Simulation summary

| Crystal | Symmetry | Theory | Remark | Energy of formation [eV per atom] |
|---|---|---|---|---|
| YInGa2Al2N6 | Cm | SevenNet-0 (machine-learned potential) | - | -0.75 |
| ordered Ta₀.₅Nb₀.₅P | Pmm2, #25 | PBE | - | -1.00 |
| Li4Mg2AuGa | R3m | RPBE+D3 | doubtful: it includes the strain energy of another functional's geometry | -0.46 |
| N₂ScY | P4/mmm, #123 | PBE | - | -1.74 |